Simulation summary

* NiCoO2(11-20) slab in No. 166, thickness t = 5.6 Å: GGA-PBEsol density of states within about 0.2 eV of the Fermi level 0.859 states/eV per atom
* NbSe2 in P63/mmc, sheet, 4 layers: PBE+D3(BJ) density of states within about 0.2 eV of the Fermi level 0.866 states/eV per atom